Simulation summary

crystal; symmetry; case; theory; remark; result
Ru6Zn5Sn; Cmmm; -; PET-OMat-S (machine-learned potential); without LO-TO splitting; highest-frequency Γ mode without LO–TO splitting 245 cm^-1
titanium platinum silicide Ti3PtSi4; Pm; +1.5% [001] uniaxial strain; r²SCAN; -; V/N 14.8 Å3/atom
Ag4SrCS; P-6m2; on the lattice of Na4SrCS; GGA-PBEsol; -; electronic DOS in a window of about ±0.2 eV centered on the Fermi energy 0.376 states/eV per atom
anti-Ruddlesden–Popper Ca4As2O; I4/mmm; -; WC; doubtful: it includes the strain energy of another functional's geometry; E_f -1.76 eV/atom
intermetallic Pt2Tl3; P-3m1; -; r2SCAN+SOC; -; electronic DOS in a window of about ±0.2 eV centered on the Fermi energy 0.243 states/eV per atom
intermetallic Ir7Ga3; C2/m; -; GGA-PBEsol; -; average distance from the Ir site to its 14 nearest neighbors 2.830 Å
barium copper aluminum fluoride BaCuAlF6; P312; pressure: 1.5 GPa; DSH; -; theoretical band gap Eg 7.51 eV
intermetallic V3NbMn2; P4/mmm; -; r²SCAN; -; V/N 13.0 Å3/atom